Computed values

baddeleyite-type hafnium(IV) oxide, Hf-site vacancy complexed with an interstitial H atom (V_Hf–H_i), net spin moment: 0 μB for charge -1, 1 μB for charge -2, metastable defect configuration for charge -2 by HSE06 (remark: one charge is never the lowest (negative U)) -> mass-weighted atomic displacement between the relaxed -1 and -2 charge states 6.52 amu^½ Å, max. atomic displacement, -1/-2 0.80 Å
cubic Y2O3 (Ia-3), Ca on Y's site next to N on O's site, charge +2, spin 1, on the Y site with 6 O at a mean 2.28 Å, about C1 symmetry, nucleus: Y with 6 O at 2.16 to 2.63 Å, 3.4 Å from the atom with the most spin by r²SCAN on HSE06 geometries (remark: the isotropic part lacks core polarization) -> A_iso(⁸⁹Y) -2.78 MHz, A_dip(⁸⁹Y) (A∥ = A_iso + 2A_dip) -0.66 MHz